DFT results

a near-interface N vacancy in SiO$_{2}$/Si$_{3}$N$_{4}$ (3.1 Å into the amorphous Si3N4 from interface 1, at a site bonded to 3 Si) was studied in TASK (remark: one site in one model; one charge is only metastable; the glass itself may hold the carrier; the same calculation in HSE06 missed its lab check), where its E(+3/+1) − E$_{V}$, with E$_{V}$ of amorphous Si$_{3}$N$_{4}$ equals -0.20 eV and its E(+2/+1) − E$_{V}$, with E$_{V}$ of amorphous Si$_{3}$N$_{4}$ equals -0.45 eV.